Formula; Symmetry; Theory; Result
InRhBa; P213, cubic; r2SCAN; "principal component of the electric field gradient at the indium site 18.6 ×10²¹ V/m²; η of the EFG at In 0.00; magnitude of the In quadrupole coupling constant 347 MHz; maximum indium nuclear quadrupole resonance (NQR) frequency 57.8 MHz"
TiHfCuS4; Imma, orthorhombic; r2SCAN; "elastic tensor component C11 139 GPa; elastic tensor component C12 56.0 GPa; elastic tensor component C13 65.3 GPa; elastic tensor component C22 161 GPa; elastic tensor component C23 68.8 GPa; elastic tensor component C33 131 GPa"
HfTi2Pd4Sb4; I-42m; r2SCAN; splitting of the top two valence bands 0.00 eV
Y6GaTe5; C2/m; r2SCAN+rVV10; "unscreened Drude ħω_p 3.75 eV; smallest principal value of unscreened ħω_p 3.58 eV; lowest plasmon energy 15.68 eV; percentage of solar radiation absorbed by an opaque slab 61 %; fraction of daylight transmitted by a 10-nm-thick film 51 %; hyperbolic bandwidth 0.00 eV"